phosphorus(III) fluoride (Ama2), ε_biax = -1.5% in the (100) plane by rev-vdW-DF2 => energy difference ΔE with respect to the unstrained lattice 1.393 meV per atom, avg. in-plane stress (+ = tension) -0.305 GPa
HfTi3Si2C6 (P3m1), +2.4% uniaxial strain parallel to [11-20] by vdW-DF-cx => calculated energy band gap 0.8 eV
AlBi2Se4 (R-3m), at the lattice parameters of InBi2Se4 by vdW-DF3-opt1 => calculated energy band gap 0.0 eV
Pb2SSe (R3m) by LDA (VWN) => direction-averaged hole mass m_h (harmonic mean) 0.421 m₀
ZrTaMo6 (Amm2) by r²SCAN => G_VRH 87.84 GPa, Young's modulus E in the Hill approximation 234.1 GPa, Hill-averaged Poisson ratio 0.332, longitudinal sound velocity v_l (polycrystalline) 5.721 km s⁻¹, polycrystalline shear wave velocity 2.867 km s⁻¹, Debye temperature derived from elastic moduli 376.3 K
C4H5N2O3P (P2_1/c) by r2SCAN+D3(BJ) => minimum distance from N to its nearest neighbors 1.328 Å, distance from nitrogen to the furthest atom in its first coordination sphere 1.499 Å
BaTa4C6 (P4/mmm), uniaxial strain ∥ [110]: +2%, transverse dimensions constant by r2SCAN+rVV10 => electronic DOS in a window of about ±0.4 eV centered on the Fermi energy 0.490 states/eV per atom
Ta3Pd2PtIn3 (P-62m) by MACE-MPA-0 (machine-learned potential) => G_VRH 43.54 GPa, Young's modulus E in the Hill approximation 119.7 GPa, second-order elastic constant C11 249.7 GPa, second-order elastic constant C12 141.9 GPa, second-order elastic constant C13 139.1 GPa, second-order elastic constant C33 154.2 GPa
CuP2VS6 (P2/c) by rev-vdW-DF2 (remark: not the ground state) => formation enthalpy -0.5 eV/atom
La4ZnAg2In (R-3m) by optB88-vdW (remark: doubtful: it includes the strain energy of another functional's geometry) => formation enthalpy -0.3 eV/atom
La3Au2Ga2 (C2/m) by r2SCAN+SOC => calculated energy band gap 0.0 eV
KIrTe2 (P-3m1) by SevenNet-0 (machine-learned potential) => V/N 29 A^3/atom
BaScAuTe3 (Cmcm), ε_biax = -1.6% in the (001) plane by GGA-PBEsol => V/N 28 A^3/atom
Ba2YFe3O8 (P4/mmm), -2.25% equibiaxial strain in (100), other strain components zero by CHGNet 0.3.0 (machine-learned potential) => energy difference ΔE with respect to the unstrained lattice 9.581 meV per atom, avg. in-plane stress (+ = tension) -5.430 GPa
Sr3MoO6 (C2/m) by GGA-PBEsol => V/N 15 A^3/atom
Mn2Fe3Ge (P63/mmc) by r²SCAN => compression modulus 120 GPa
K2InGaSb2 (Cm) by PET-MAD-S 1.6 (machine-learned potential) => G_VRH 8.56 GPa, Young's modulus E in the Hill approximation 22.52 GPa, Hill-averaged Poisson ratio 0.315, longitudinal sound velocity v_l (polycrystalline) 2.792 km s⁻¹, polycrystalline shear wave velocity 1.451 km s⁻¹, Debye temperature derived from elastic moduli 148.6 K
LiCa2AgCl6 (R3) by GGA-PBEsol => electron band mass 0.48 m₀
MgSc2O4 (Cmce), at the lattice parameters of MgLu2O4 by r²SCAN => electron band mass 1.24 m₀
Al4P3Sb (P-4m2), at the lattice parameters of Al4As3Sb by r²SCAN => mean NN distance 2.490 Å, mean distance between the phosphorus site and the 4 closest atoms 2.466 Å
Hf2PdP (Cmcm) by SevenNet-l3i5 (machine-learned potential) => lowest zone-centre optic mode frequency (negative when imaginary) -35.45 cm-1
La2Ru3CoAl4 (P-4m2), at the lattice parameters of La2Ru3CoGa4 by HSE12s => calculated energy band gap 0.0 eV
RuIrNi2Al4 (Pmm2) by TPSS => electronic DOS in a window of about ±0.2 eV centered on the Fermi energy 0.433 states/eV per atom
common salt (R3m), at the lattice parameters of AgCl by HLE17 (remark: doubtful) => direction-averaged hole mass m_h (harmonic mean) 2.853 m₀